First-principles data

Th2NdSb3Te (No. 9), (11-2) surface by r²SCAN+rVV10 -> specific surface energy 1.0 J m⁻²
Fe5B3 (No. 140), (211) surface by r2SCAN -> specific surface energy 2.9 J m⁻²
GaCo6Ge (No. 187), (0001) surface by r2SCAN -> specific surface energy 1.4 J m⁻²
ScCuSiS4 (No. 82), (121) surface by r2SCAN -> specific surface energy 0.4 J m⁻²